Computed values

K<sub>2</sub>PrNpO<sub>6</sub> (Fm-3m); r²SCAN; electron DOS mass m<sub>de</sub> 49 m₀; effective DOS N<sub>c</sub> (T = 300 K) 8.7e+21 cm⁻³; gap to the next-higher conduction band 0.81 eV; effective mass of holes 2.1 m₀; density of states effective mass of holes 25 m₀; N<sub>V</sub> (300 K) 3.2e+21 cm⁻³
KBrF (I4/mmm); r²SCAN+rVV10; electron DOS mass m<sub>de</sub> 1.5 m₀; effective DOS N<sub>c</sub> (T = 300 K) 4.7e+19 cm⁻³; gap to the next-higher conduction band 3.03 eV; effective mass of holes 1.7 m₀; density of states effective mass of holes 6.5 m₀; N<sub>V</sub> (300 K) 4.2e+20 cm⁻³